Calculated properties

We ran r²SCAN on SrCuSi2 in Pnma and found that its quadrupole coupling size (Cu) is 9.65 MHz and its highest NQR line (Cu) is 5.18 MHz.
We ran r²SCAN on tetragonal Ni₄Cu in I4/m, no. 87 and found that its quadrupole coupling size (Cu) is 1.50 MHz and its highest NQR line (Cu) is 0.751 MHz.
When monoclinic HfTi₂O₆ in C2/m, no. 12 is calculated with r²SCAN, the quadrupole coupling size (Ti) is 18.4 MHz and the highest NQR line (Ti) is 3.76 MHz.
When hexagonal Zr₆Ga₂B in P6̄2m, no. 189 is calculated with r²SCAN, the quadrupole coupling size (B) is 0.899 MHz and the highest NQR line (B) is 0.449 MHz.